## Zr2VSi2 [P4/mbm, #127]
PET-OMat-S (machine-learned potential) results
energy of formation: -0.76 eV/atom

## CdGeTeO6 [P312, #149]
GGA-PBEsol results
energy of formation: -1.39 eV/atom